First-principles data

[MACE-MPA-0 (machine-learned potential)] BaK2S2 (P-3m1): shear modulus (Hill average) = 12.26 GPa, Young's modulus (Hill average) = 31.47 GPa, elastic constant C11 = 40.70 GPa, elastic constant C12 = 15.98 GPa, elastic constant C13 = 17.45 GPa, elastic constant C33 = 35.19 GPa